DFT results

Task: estimate the PBEsol result for the (010) Ag2GeHgSeTe3 surface [Cm, monoclinic] (slab thickness = 8.9 Å).
Answer: ionization energy 5.2 eV

Q: What does HSE06 give for the (10-10) Al3PdSc3Si2 surface [P-62m, hexagonal] (slab thickness = 22.8 Å)?
A: The work function is 3.3 eV.